{"compound": "Tl3AcSb2Te6", "space_group": "C2/m, monoclinic", "method": "r²SCAN+rVV10", "EFG Vzz (Ac) [×10²¹ V/m²]": 8.35, "asymmetry parameter η of the Ac EFG tensor": 0.59, "EFG Vzz (Sb) [×10²¹ V/m²]": -2.88, "asymmetry parameter η of the Sb EFG tensor": 0.42, "Sb quadrupolar coupling magnitude [MHz]": 37.8, "highest NQR transition frequency for Sb [MHz]": 11.0}
{"compound": "CaBi2S2F4", "space_group": "I4/mmm, tetragonal", "method": "r2SCAN", "EFG Vzz (Ca) [×10²¹ V/m²]": 0.30, "asymmetry parameter η of the Ca EFG tensor": 0.00, "Ca quadrupolar coupling magnitude [MHz]": 0.295, "highest NQR transition frequency for Ca [MHz]": 0.063, "EFG Vzz (Bi) [×10²¹ V/m²]": 6.20, "asymmetry parameter η of the Bi EFG tensor": 0.00}
{"compound": "Tl3PaSb3S8", "space_group": "R-3m, rhombohedral", "method": "r²SCAN+rVV10", "EFG Vzz (Tl) [×10²¹ V/m²]": -7.93, "asymmetry parameter η of the Tl EFG tensor": 0.60, "EFG Vzz (Sb) [×10²¹ V/m²]": 3.44, "asymmetry parameter η of the Sb EFG tensor": 0.86, "Sb quadrupolar coupling magnitude [MHz]": 45.1, "highest NQR transition frequency for Sb [MHz]": 12.2}
{"compound": "Rb4CaCd3Cl12", "space_group": "Im-3m", "method": "r²SCAN+rVV10", "EFG Vzz (Rb) [×10²¹ V/m²]": 0.40, "asymmetry parameter η of the Rb EFG tensor": 0.00, "Rb quadrupolar coupling magnitude [MHz]": 1.30, "highest NQR transition frequency for Rb [MHz]": 0.650, "EFG Vzz (Ca) [×10²¹ V/m²]": 0.00, "EFG Vzz (Cd) [×10²¹ V/m²]": -2.02}
{"compound": "Nb2Fe3Ga", "space_group": "P63/mmc", "method": "r2SCAN", "EFG Vzz (Ga) [×10²¹ V/m²]": -3.78, "asymmetry parameter η of the Ga EFG tensor": 0.00, "Ga quadrupolar coupling magnitude [MHz]": 15.6, "highest NQR transition frequency for Ga [MHz]": 7.82}
{"compound": "La3PdAg2In3", "space_group": "P-62m, hexagonal", "method": "r2SCAN", "EFG Vzz (La) [×10²¹ V/m²]": 6.08, "asymmetry parameter η of the La EFG tensor": 0.04, "La quadrupolar coupling magnitude [MHz]": 30.3, "highest NQR transition frequency for La [MHz]": 6.48, "EFG Vzz (Pd) [×10²¹ V/m²]": -2.89, "asymmetry parameter η of the Pd EFG tensor": 0.00}
{"compound": "CoAl2Cl8", "space_group": "C2/c, monoclinic", "method": "r²SCAN+U+rVV10", "EFG Vzz (Co) [×10²¹ V/m²]": 8.42, "asymmetry parameter η of the Co EFG tensor": 0.26, "Co quadrupolar coupling magnitude [MHz]": 85.5, "highest NQR transition frequency for Co [MHz]": 18.2, "EFG Vzz (Al) [×10²¹ V/m²]": -1.75, "asymmetry parameter η of the Al EFG tensor": 0.51}
{"compound": "Mg5Pd", "space_group": "Cmmm, orthorhombic", "method": "r2SCAN", "EFG Vzz (Pd) [×10²¹ V/m²]": -0.73, "asymmetry parameter η of the Pd EFG tensor": 0.75, "Pd quadrupolar coupling magnitude [MHz]": 11.6, "highest NQR transition frequency for Pd [MHz]": 3.19}
{"compound": "MgTi2O5", "space_group": "Cmcm, orthorhombic", "method": "r2SCAN", "EFG Vzz (Mg) [×10²¹ V/m²]": -0.41, "asymmetry parameter η of the Mg EFG tensor": 1, "Mg quadrupolar coupling magnitude [MHz]": 2.00, "highest NQR transition frequency for Mg [MHz]": 0.528, "EFG Vzz (Ti) [×10²¹ V/m²]": 1.88, "asymmetry parameter η of the Ti EFG tensor": 0.68}
{"compound": "NiPtZn2", "space_group": "Pmmn, orthorhombic", "method": "r2SCAN", "EFG Vzz (Ni) [×10²¹ V/m²]": 0.41, "asymmetry parameter η of the Ni EFG tensor": 0.89, "Ni quadrupolar coupling magnitude [MHz]": 1.63, "highest NQR transition frequency for Ni [MHz]": 0.914, "EFG Vzz (Zn) [×10²¹ V/m²]": 0.81, "asymmetry parameter η of the Zn EFG tensor": 0.08}
{"compound": "SrInSi", "space_group": "C2/m", "method": "r2SCAN", "EFG Vzz (Sr) [×10²¹ V/m²]": 1.57, "asymmetry parameter η of the Sr EFG tensor": 0.42, "Sr quadrupolar coupling magnitude [MHz]": 11.5, "highest NQR transition frequency for Sr [MHz]": 1.90, "EFG Vzz (In) [×10²¹ V/m²]": 7.62, "asymmetry parameter η of the In EFG tensor": 0.12}
{"compound": "CuMg5O6", "space_group": "C2/m, monoclinic", "method": "r2SCAN", "EFG Vzz (Cu) [×10²¹ V/m²]": -20.7, "asymmetry parameter η of the Cu EFG tensor": 0.02, "Cu quadrupolar coupling magnitude [MHz]": 110, "highest NQR transition frequency for Cu [MHz]": 55.1}
{"compound": "Ba2SbS3", "space_group": "Immm, orthorhombic", "method": "r²SCAN+rVV10", "EFG Vzz (Ba) [×10²¹ V/m²]": 3.82, "asymmetry parameter η of the Ba EFG tensor": 0.13, "Ba quadrupolar coupling magnitude [MHz]": 21.8, "highest NQR transition frequency for Ba [MHz]": 10.9, "EFG Vzz (Sb) [×10²¹ V/m²]": -28.0, "asymmetry parameter η of the Sb EFG tensor": 0.33}
{"compound": "Fe6ZnGe", "space_group": "P-6m2, hexagonal", "method": "r2SCAN", "EFG Vzz (Zn) [×10²¹ V/m²]": 0.60, "asymmetry parameter η of the Zn EFG tensor": 0.00, "Zn quadrupolar coupling magnitude [MHz]": 1.76, "highest NQR transition frequency for Zn [MHz]": 0.529}
{"compound": "CsSrScBr6", "space_group": "P-31c, trigonal", "method": "r²SCAN+rVV10", "EFG Vzz (Cs) [×10²¹ V/m²]": -2.11, "asymmetry parameter η of the Cs EFG tensor": 0.00, "Cs quadrupolar coupling magnitude [MHz]": 0.175, "highest NQR transition frequency for Cs [MHz]": 0.038, "EFG Vzz (Sr) [×10²¹ V/m²]": 2.18, "asymmetry parameter η of the Sr EFG tensor": 0.00}
{"compound": "Hf4C2BiS", "space_group": "P-6m2, hexagonal", "method": "r2SCAN", "EFG Vzz (S) [×10²¹ V/m²]": 2.60, "asymmetry parameter η of the S EFG tensor": 0.00, "S quadrupolar coupling magnitude [MHz]": 4.37, "highest NQR transition frequency for S [MHz]": 2.18}